Simulation summary

formula	space group	case	theory	remark	result
diniobium nitride	P-31m	Co replacing Nb	PBEsol on r2SCAN geometries	not checked against measurements	solution energy of Co relative to bulk Co and bulk Nb 2.49 eV
one Mg interstitial in carbon-doped oxide (SiCOH) with a methyl-to-Si ratio of 1/3	-	charge state 0, averaged over the lowest-energy site in each cell	DD-PBE0 on r2SCAN geometries	not checked against measurements; the glass is a bond-switching model	solution energy (atomic Mg reference) -0.55 eV